Simulation summary

PBEsol predicts that a neutral Ti-on-Mg antisite (Ti_Mg) in ilmenite magnesium titanate (40-atom supercell, referenced to the pure elements) has a formation energy E_f of 0.73 eV.